At the r²SCAN level, Cr5Te2Se6 (C2/m) shows a Se 4p PDOS per atom integrated over occupied states of 4.6 and a centroid of the occupied Se 4p PDOS (E<sub>F</sub> = 0) of -3.12 eV.